When ordered NiAl0.5In2.5 (#10) is calculated with vdW-DF-cx (remark: doubtful: the cell and its end members may not have kept one structure), the alloy formation enthalpy from the R-3m parent compounds NiAl3 and NiIn3 is 84.88 meV atom⁻¹. We ran rev-vdW-DF2 on the In_{Cr} defect (site 4 of 4) in CCr4Mo4N7 (#156) (25% In doping) (remark: doubtful) and found that its electronic density of states near the Fermi level (within about 0.4 eV) is 0.518 states/eV per atom. We ran HSE06 on a (11-20)-oriented Mg3P2 surface (#164) (t_film = 12.4 Å) and found that its E_vac − E_VBM is 4.68 eV. When NbO5Ta (#8) is calculated with PBE, the minimum distance between any two atoms is 1.793 angstrom. We ran GLLB-SC on an isolated sheet of HfPtS2Se2 (#6) (layer count 2) and found that its harmonic average of the effective mass of holes over crystal directions is 0.377 m_0. When the (11-20) surface of Ga2NP (P3m1) (7.1 Å film) is calculated with PBE, the mean nearest-neighbour (NN) spacing is 2.019 angstrom, the film thickness (nucleus to nucleus) is 6.398 angstrom and the minimum distance between any two atoms is 1.871 angstrom. We ran MACE-MPA-0 (machine-learned potential) on CoHfW (#69) and found that its ΔE_f is -0.13 eV per atom. We ran SevenNet-l3i5 (machine-learned potential) on the S_{N} defect (next to 3 Ga and 1 In) in AlGa2In3N6 (#8) (1 out of 18) and found that its energy of substitution is 0.04 eV. We ran PBE on the (11-20) surface of ZrTaC2 (R-3m) (6.4 Å film) (remark: doubtful: it includes the strain energy of another functional's geometry) and found that its γ_surf is 3.31 J/m2. When the Fe_{Al} defect in AlC2CdTi4 (#187) (1 out of 4) is calculated with PBE, the energy of substitution is 1.93 eV. We ran PBE+D3(BJ) on a sheet of WTe2 (Pmn21) (1 layer) and found that its cleavage energy is 0.57 J/m2. When ordered Si0.5Ge1.5N2O (#1) is calculated with B3LYP (remark: doubtful: it includes the strain energy of another functional's geometry), the alloy formation enthalpy from the Cmc21 parent compounds Si2N2O and Ge2N2O is 2.394 meV atom⁻¹. We ran r²SCAN+D3(BJ) on the V_{Al}× defect in w-AlN (supercell size: 36 atoms) and found that its theoretical max. energy gap near E_F is 3.312 eV and its theoretical energy separation between the highest filled and lowest empty states is 0.574 eV. Experimentally, undoped AlN (adamantine, P63mc) has a band gap of 6.2 eV (300 K). We ran PBE on ordered Ta0.5Nb0.5AsO5 (#99) and found that its mass density is 5.171 g cm⁻³, its mean nearest-neighbour (NN) spacing is 1.735 angstrom, its unit cell dimension a is 6.794 angstrom, its average distance from Nb to its 5 nearest neighbors is 1.949 angstrom and its average distance from Ta to its 5 nearest neighbors is 1.969 angstrom. We ran PBEsol on ordered Mg0.5Hg0.5Se0.5Te0.5 (#160) and found that its theoretical minimum direct band gap is 0.226 eV. We ran AM05 on a (110)-oriented quaternary Heusler AlCoFeV surface (t_film = 4.0 Å) and found that its net magnetization is 0.00 μB/atom.